crystal & theory & formation energy referenced to the atom in crystalline Si [eV] \\
\hline
O hopping along Si³⁺-O-Si³⁺ at a Si(111)/SiO2 interface, model E (across 12: Si-O-Si 128°) & r2SCAN (VASP, relaxed, arrangements: 3) & 4.20 \\